Relaxed structures from a DFT study of the reaction Cu(hfac)(cod)* → Cu(cyclo[CCH2CH2CHCHCH2CH2CH])(hfac)* + H* on Al-terminated θ-CuAl2(001) precovered with 13.7 H per nm²

They can include metastable forms and reference structures, such as a clean host or a free molecule. Learned potentials proposed many of the starting structures, and made any amorphous part.

A slab (Al80Cu30H25), relaxed in rev-vdW-DF2 with the first 60 atoms held:
135
Lattice="13.5152 0 0 0 13.5152 0 0 0 27.5" pbc="T T F"
Al 2.275 0.068 6
Al 5.474 0.428 6
Al 13.447 2.275 6
Al 3.131 2.635 6
Al 7.681 2.771 6
Al 10.88 3.131 6
Al 5.338 4.978 6
Al 8.537 5.338 6
Al 13.087 5.474 6
Al 2.771 5.834 6
Al 10.744 7.681 6
Al 0.428 8.041 6
Al 4.978 8.177 6
Al 8.177 8.537 6
Al 2.635 10.384 6
Al 5.834 10.744 6
Al 10.384 10.88 6
Al 0.068 11.24 6
Al 8.041 13.087 6
Al 11.24 13.447 6
Cu 0 0 7.218
Cu 9.461 1.352 7.218
Cu 5.406 2.703 7.218
Cu 1.352 4.055 7.218
Cu 10.812 5.406 7.218
Cu 6.758 6.758 7.218
Cu 2.703 8.109 7.218
Cu 12.164 9.461 7.218
Cu 8.109 10.812 7.218
Cu 4.055 12.164 7.218
Al 3.987 0.924 8.435
Al 7.186 1.284 8.435
Al 11.736 1.419 8.435
Al 1.419 1.779 8.435
Al 9.393 3.627 8.435
Al 12.591 3.987 8.435
Al 3.627 4.122 8.435
Al 6.826 4.482 8.435
Al 1.284 6.33 8.435
Al 4.482 6.69 8.435
Al 9.033 6.826 8.435
Al 12.232 7.186 8.435
Al 6.69 9.033 8.435
Al 9.889 9.393 8.435
Al 0.924 9.529 8.435
Al 4.122 9.889 8.435
Al 12.096 11.736 8.435
Al 1.779 12.096 8.435
Al 6.33 12.232 8.435
Al 9.529 12.591 8.435
Cu 0 0 9.653
Cu 9.461 1.352 9.653
Cu 5.406 2.703 9.653
Cu 1.352 4.055 9.653
Cu 10.812 5.406 9.653
Cu 6.758 6.758 9.653
Cu 2.703 8.109 9.653
Cu 12.164 9.461 9.653
Cu 8.109 10.812 9.653
Cu 4.055 12.164 9.653
Al 5.632 0.37 10.679
Al 13.372 2.29 10.717
Al 3.108 2.54 10.673
Al 7.76 2.931 10.704
Al 5.249 5.049 10.681
Al 13.132 5.581 10.711
Al 2.508 10.402 10.66
Al 8.244 8.482 10.834
Al 11.203 13.368 10.827
Al 2.259 13.508 10.822
Al 10.853 3.104 10.871
Al 2.691 5.862 10.877
Al 10.838 7.648 10.941
Al 0.404 8.071 10.911
Al 4.937 8.207 10.885
Al 5.82 10.745 10.906
Al 10.374 10.805 10.888
Al 13.478 11.225 10.896
Al 8.207 13.002 10.882
Al 8.594 5.531 10.975
Cu 5.47 2.697 12.044
Cu 9.49 1.329 12.104
Cu 10.797 5.319 12.074
Cu 6.655 6.779 12.117
Cu 2.646 8.043 12.133
Cu 8.094 10.69 12.107
Cu 13.457 13.435 12.119
Cu 1.381 4.047 12.154
Cu 12.118 9.456 12.17
Cu 4.137 12.215 12.18
Al 7.185 1.179 12.791
Al 3.835 4.242 12.826
Al 6.899 4.475 12.832
Al 4.002 1.093 12.907
Al 1.361 1.667 12.908
Al 12.637 4.004 12.916
Al 3.883 9.929 13.002
Al 1.744 11.88 12.979
Al 11.796 1.326 13.147
Al 6.662 9.026 13.127
H 8.293 11.935 13.111
Al 0.974 9.467 13.249
Al 9.493 3.482 13.346
Al 1.364 6.308 13.379
Al 9.895 9.507 13.376
H 2.243 3.631 13.469
H 11.431 5.266 13.538
Al 4.488 6.956 13.458
Al 12.322 11.63 13.455
Al 6.399 11.955 13.48
H 13.218 6.617 13.638
H 9.567 7.806 13.631
H 10.632 12.059 13.614
H 4.482 13.043 13.578
H 6.747 0.094 13.986
H 2.67 1.365 14.018
H 12.319 2.756 14.036
H 7.924 3.952 14.035
H 5.208 9.476 13.991
H 4.125 5.311 14.052
Al 8.132 7.033 14.065
Al 12.413 8.024 14.122
Al 9.747 13.416 14.082
H 11.268 0.649 14.64
H 7.424 8.543 14.619
H 0.422 8.725 14.711
H 10.09 3.294 14.827
H 1.875 6.039 14.877
H 9.94 10.049 14.884
H 4.776 7.392 14.976
H 6.225 11.42 14.975
H 12.745 11.452 14.994
H 8.339 6.108 15.339
H 11.562 7.672 15.414
H 8.885 13.28 15.407
